DFT results

Within TASK on r²SCAN geometries, Pb-doped β-Ga₂O₃ (C2/m, 4.17% of Ga sites substituted, 1.6×10²¹ cm⁻³) (periodic supercell, dopant charge state q = 0, site next to 6 O, undoped r2SCAN cell parameters, site point group m, SOC not included) (remark: not checked against measurements; another form is close in energy, and other methods may prefer it) is found to have a computed average position of the spin-minority impurity-derived gap band with respect to the valence band top of 3.25 eV, a computed lower edge of the spin-down (minority) in-gap impurity band relative to E_V of 2.92 eV, a computed energy above E_v of the top of the minority-spin impurity band in the band gap of 3.34 eV, an occupied fraction of the minority-spin impurity band in the gap of 0.0 %, a Pb-projected weight of the in-gap impurity band (minority spin) of 40 % and a contribution of the atoms neighboring Pb to the minority-spin in-gap impurity band of 48 %.

Within r²SCAN on r²SCAN+rVV10 geometries, N-doped 2H-WSe₂ (P63/mmc) with 1% of Se sites substituted (3.2×10²⁰ cm⁻³) (bulk layered material, ordered neutral dopants, lattice constants fixed at pristine r2SCAN+rVV10 values, SOC neglected) (remark: not checked against measurements; its carriers are neither clearly free nor bound; the valence band edge is ill-defined) is found to have a computed average position of the spin-minority impurity-derived gap band with respect to the valence band top of 0.12 eV, a computed lower edge of the spin-down (minority) in-gap impurity band relative to E_V of 0.09 eV, a computed energy above E_v of the top of the minority-spin impurity band in the band gap of 0.19 eV, an occupied fraction of the minority-spin impurity band in the gap of 13 %, a N-projected weight of the in-gap impurity band (minority spin) of 11 % and a contribution of the atoms neighboring N to the minority-spin in-gap impurity band of 14 %.

Within TASK on r²SCAN geometries, the 4H polytype of SiC (P6₃mc) in which indium occupies 0.781% of the silicon sites (3.8×10²⁰ dopants per cm³) (neutral dopant in a periodic supercell, hexagonal site with 4 C neighbors, undoped r2SCAN lattice parameters, 3m site symmetry, without SOC) (remark: not checked against measurements; another form is close in energy, and other methods may prefer it; its carriers are neither clearly free nor bound; the valence band edge is ill-defined) is found to have a computed average position of the spin-minority impurity-derived gap band with respect to the valence band top of 0.10 eV, a computed lower edge of the spin-down (minority) in-gap impurity band relative to E_V of -0.02 eV, a computed energy above E_v of the top of the minority-spin impurity band in the band gap of 0.17 eV, an occupied fraction of the minority-spin impurity band in the gap of 43 %, an In-projected weight of the in-gap impurity band (minority spin) of 10 % and a contribution of the atoms neighboring In to the minority-spin in-gap impurity band of 25 %.

Sn-doped AlN (P63mc, 2.78% of Al sites substituted, 1.3×10²¹ cm⁻³) (neutral dopants on a regular lattice, r2SCAN cell of the dopant-free crystal, SOC off) was studied in LAK on r²SCAN geometries (remark: not checked against measurements), where its computed average position of the spin-minority impurity-derived gap band with respect to the valence band top equals 4.99 eV, its computed lower edge of the spin-down (minority) in-gap impurity band relative to E_V equals 4.69 eV, its computed energy above E_v of the top of the minority-spin impurity band in the band gap equals 5.10 eV, its occupied fraction of the minority-spin impurity band in the gap equals 0.0 %, its Sn-projected weight of the in-gap impurity band (minority spin) equals 31 % and its contribution of the atoms neighboring Sn to the minority-spin in-gap impurity band equals 49 %.

Within TASK on r²SCAN geometries, GaN (P63mc) with Hg on 2.78% of the Ga sites (1.2×10²¹ cm⁻³) (periodic array of neutral dopants, at the undoped r2SCAN lattice, no spin-orbit coupling) (remark: not checked against measurements; its carriers are neither clearly free nor bound; the valence band edge is ill-defined) is found to have a computed average position of the spin-minority impurity-derived gap band with respect to the valence band top of 0.22 eV, a computed lower edge of the spin-down (minority) in-gap impurity band relative to E_V of -0.02 eV, a computed energy above E_v of the top of the minority-spin impurity band in the band gap of 0.46 eV, an occupied fraction of the minority-spin impurity band in the gap of 50 %, a Hg-projected weight of the in-gap impurity band (minority spin) of 15 % and a contribution of the atoms neighboring Hg to the minority-spin in-gap impurity band of 42 %.

Within r²SCAN, Re-doped ZnO (P63mc, 2.78% of Zn sites substituted, 1.2×10²¹ cm⁻³) (q = 0 dopants in a periodic supercell, undoped-host r2SCAN lattice parameters, 1 site symmetry, scalar-relativistic) (remark: not checked against measurements; another form is close in energy, and other methods may prefer it) is found to have a computed average position of the spin-minority impurity-derived gap band with respect to the valence band top of 1.35 eV, a computed lower edge of the spin-down (minority) in-gap impurity band relative to E_V of 0.87 eV, a computed energy above E_v of the top of the minority-spin impurity band in the band gap of 1.46 eV, an occupied fraction of the minority-spin impurity band in the gap of 100 %, a Re-projected weight of the in-gap impurity band (minority spin) of 26 % and a contribution of the atoms neighboring Re to the minority-spin in-gap impurity band of 16 %.

InAlP₂:Ge (space group P-4m2) with Ge substituting 1.56% of P, [Ge_P] = 3.4×10²⁰ cm⁻³ (ordered alloy phase, periodic dopants in the neutral charge state, undoped r2SCAN lattice vectors, spin-orbit effects omitted) was studied in TASK on r²SCAN geometries (remark: not checked against measurements), where its computed average position of the spin-minority impurity-derived gap band with respect to the valence band top equals 0.51 eV, its computed lower edge of the spin-down (minority) in-gap impurity band relative to E_V equals 0.41 eV, its computed energy above E_v of the top of the minority-spin impurity band in the band gap equals 0.66 eV, its occupied fraction of the minority-spin impurity band in the gap equals 0.0 %, its Ge-projected weight of the in-gap impurity band (minority spin) equals 28 % and its contribution of the atoms neighboring Ge to the minority-spin in-gap impurity band equals 25 %.

tin-doped AlSb (F-43m) with a dopant concentration of 2.7×10²⁰ atoms/cm³ (1.56% of the aluminum replaced) (ordered neutral dopants, r2SCAN+rVV10 lattice parameters of the pristine host, spin-orbit coupling neglected) was studied in TASK on r²SCAN geometries (remark: not checked against measurements), where its computed average position of the spin-minority impurity-derived gap band with respect to the valence band top equals 1.90 eV, its computed lower edge of the spin-down (minority) in-gap impurity band relative to E_V equals 1.65 eV, its computed energy above E_v of the top of the minority-spin impurity band in the band gap equals 1.98 eV, its occupied fraction of the minority-spin impurity band in the gap equals 7 %, its Sn-projected weight of the in-gap impurity band (minority spin) equals 21 % and its contribution of the atoms neighboring Sn to the minority-spin in-gap impurity band equals 50 %.